First-principles data

Task: estimate the TPSSh result for Rb4NaAgLi2Te4 (space group I-42m).
Answer: computed band gap 2.53 eV

Task: estimate the evGW0@r²SCAN result for LaMoN3 (space group Ama2).
Answer: computed band gap 1.89 eV

Q: What does DFT (PBEsol) give for Cr3Al2B2 (space group Cmmm) (+1% biaxial strain in the (001) plane) (remark: not the ground state)?
A: The computed band gap is 0.00 eV.

Q: What does HSE06 hybrid DFT give for MoIrSi (space group Pnma) (on the lattice of MoCoSi)?
A: The computed band gap is 0.00 eV.